Computed values

Crystal & Symmetry & System & Method & Remark & Result \\
\hline
disilicon dinitride oxide (Si$_2$N$_2$O) & Cmc2$_1$ & nitrogen antisite on the oxygen site (NO), charge -1, atom: Si with 4 N at 1.62 to 1.77 Å, 1.6 Å from the defect & HSE06 ΔSCF on r²SCAN geometries & such values missed their lab check; the frozen core may make Si's shifts 10 to 20% too large & core-level Si 2p binding-energy shift (relative to the perfect crystal) -1.94 eV \\
Ni-doped Pbcn HfO$_2$ (3.12 cat.% Ni) with compensating O vacancies on 1.56% of O sites & - & stress-free, one quasi-random Hf31NiO63 cell & HSE06 on r²SCAN+rVV10 geometries & not checked against measurements & energy relative to the polar Pca21 phase 9.8 meV per formula unit \\
amorphous In-Ga-Zn-O (In:Ga:Zn = 5:1:6) & - & O atom (neighbours Zn at 1.98 Å (which has 5 O), Zn at 1.99 Å (5 O), Zn at 2.00 Å (5 O), In at 2.12 Å (5 O)), defect-free, quenched sample 4, 1 eV broadening, energy scale calibrated to ZnO's measured peak & r²SCAN with half a core hole & such values missed their lab check; a learned potential made the glass & onset of the O K-edge absorption (where the cross-section reaches 0.25 Mb) 532.01 eV; centroid of the O K-edge absorption (over 528 to 548 eV) 538.91 eV; peak energy of the O K-edge absorption (1st of 5 peaks) 536.1 eV; peak energy of the O K-edge absorption (2nd of 5 peaks) 540.6 eV; peak energy of the O K-edge absorption (3rd of 5 peaks) 542.3 eV; peak energy of the O K-edge absorption (4th of 5 peaks) 544.3 eV \\
anatase TiO2 with 4 Ga for Ti and 4 Ta for Ti in 8 formula units & - & lowest arrangement found, stress-free, space group P2/c, the ideal anatase cell's axes a ≤ b, single domain at 0 K and fixed strain & DFT (LDA) & the same calculation in r2SCAN+rVV10 missed its lab check & permittivity between fields of ±1 MV/cm (along b) 14.5; polarization induced by 1 MV/cm (along b) 1.20 μC/cm²; energy density stored at 1 MV/cm (along b) 0.60 J/cm³ \\
perovskite SrTiO$_3$/SrSnO$_3$ (111) superlattice & - & 3 and 1 cation planes in turn, stress-free, space group C2/m, pseudocubic axes a ≤ b ≤ c, single domain at 0 K and fixed strain & DFT-PBEsol & the same calculation in r2SCAN+rVV10 missed its lab check; its symmetry isn't settled; omits the quantum motion that keeps real SrTiO3 non-polar & lowest principal static permittivity 62.5; middle principal static permittivity 138; highest principal static permittivity 253 \\
bare Cu(111) & - & reaction Ru(tmm)(CO)3 → Ru(tmm)(CO)2* + CO* (Ru(tmm)(CO)3 = tricarbonyl(trimethylenemethane)ruthenium) at a full inhibitor layer of hexafluoroacetylacetone (enol) (bound by Hhfac → C5HO2F6* + ½ H2; 2.7 per nm²), less one molecule per cell,, 1.48 nm² cell, gas at 10 Pa & transition-state theory on rev-vdW-DF2//r²SCAN+rVV10 & not checked against measurements; the inhibitors move aside, over an unknown barrier; with estimated vibrations & Arrhenius activation energy of the reaction from the adsorbed state (250 °C) 0.49 eV; log10 of the rate constant of the reaction from the adsorbed state in s⁻¹ (250 °C) 8.4; log10 of the reverse rate constant in s⁻¹ (250 °C) 6.3; log10 of the forward rate per site in s⁻¹, ignoring the reverse reaction (250 °C) 0.6 \\
CaF2 & Fm-3m & interstitial Mo & DFT-r2SCAN & this charge state isn't settled & distance from the Mo atom to its nearest neighbour, F (charge +5) 1.97 Å; distance from the Mo atom to its nearest neighbour, F (charge +4) 2.06 Å; distance from the Mo atom to its nearest neighbour, F (charge +3) 2.14 Å; distance from the Mo atom to its nearest neighbour, F (charge +2) 2.21 Å; distance from the Mo atom to its nearest neighbour, F (charge +1) 2.26 Å; distance from the Mo atom to its nearest neighbour, F (charge 0) 2.29 Å \\
amorphous Al2O3 with 7.2 F per nm² & - & Si atom (bonded to 3 H and N) of intact adsorbed SiH3(NiPr2), coverage 0.90 per nm² & r²SCAN on r²SCAN+rVV10 geometries & one small patch, and a learned potential made the glass; the surface is metastable, as it has a lower form; a bond of the surface opens & Bader charge of Si (ground state) 2.71 e; Bader charge of Si (with the core hole, counting its charge) 1.95 e; adsorbate's gain of Bader electrons with the core hole (which overstates the charge transfer) 0.10 \\
the reaction CH2OH* → HCHO* + H* on Al/Ni-terminated NiAl(110) & - & - & optB88-vdW//rev-vdW-DF2 & the same calculation in rev-vdW-DF2 missed its lab check & activation barrier from the adsorbed reactant 0.55 eV \\
alpha-quartz silica & - & interstitial copper atom ($\mathrm{Cu_{i}}$), charge +2, spin 1/2, about C1 symmetry, nucleus: O with 2 Si at 1.65 to 1.67 Å and 1 Cu at 2.26 Å, 2.26 Å from the atom with the most spin & PBEsol on HSE06 geometries & - & isotropic ¹⁷O hyperfine coupling a -19.4 MHz; axial ¹⁷O hyperfine coupling b (A∥ = a + 2b) -9.49 MHz; net spin on the atom (in its Voronoi cell) 0.053 electrons \\
dissociative (e,2e) ionization of gas-phase SiH(NH$_2$) to NH$_2$⁺ and neutral SiH & - & - & r²SCAN-D4//ωB97X-D3(BJ) & not checked against measurements & thermochemical threshold energy at 0 K 15.43 eV \\
gas-phase reaction NbF4(OiPr) → NbF4 + OiPr & - & - & PBE0-D3(BJ) & not checked against measurements & bond dissociation enthalpy at 298 K 378.0 kJ/mol; reaction entropy at 298 K and 1 bar 170 J/(mol K) \\
cobalt disilicide (CoSi$_2$) & Fm-3m & fluorite-type structure, in tension along [111], other stresses relaxed & DFT-r2SCAN & the structure may change to another form before the highest stress; past the first instability in r2SCAN & transverse strain (perpendicular to the load and to [1-10], at 25% tensile strain) -5.4 %; transverse strain (perpendicular to the load and to [1-10], at 27.5% tensile strain) -5.8 %; transverse strain (perpendicular to the load and to [1-10], at 30% tensile strain) -6.2 %; transverse strain (perpendicular to the load and to [1-10], at 32.5% tensile strain) -6.6 %; transverse strain (perpendicular to the load and to [1-10], at 35% tensile strain) -7.1 %; transverse strain (perpendicular to the load and to [1-10], at 37.5% tensile strain) -7.9 % \\
Al$_3$Sc(111)/α-quartz SiO$_2$(0001) CSL heterointerface (O-terminated SiO$_2$) with interstitial F & - & most stable site, one solute atom per 0.87 nm², matched at 3:4 surface cells, rotated by 30°, SiO2 strained by 1.7% and 1.7% & DFT-r2SCAN & an idealized interface, with no sites tried inside the SiO2; the partner has distorted; a lower structure may exist & shortest F-Sc distance from the solute 2.03 Å; shortest F-O distance from the solute 2.64 Å; Voronoi volume of the F solute 16.2 Å³ \\
clean Mo(110) surface & - & S atom (in C2H5S; bonded to C, and to 3 Mo of the surface) of the adsorbed product of the step EtSH → SEt* + H* (EtSH dissociates at a bond to H), coverage 0.89 per nm² & r²SCAN ΔSCF on r²SCAN+rVV10 geometries & its lab check passed, but had no case like this; the product may have lower forms & core-level S 2p3/2 binding energy (from the Fermi level, calibrated to one measured line) 162.75 eV \\
zinc-blende aluminum phosphide & F-43m & antimony-for-aluminum substitution (SbAl) & DFT-HSE06 & - & highest stable charge 2 e; lowest stable charge 0.00 e \\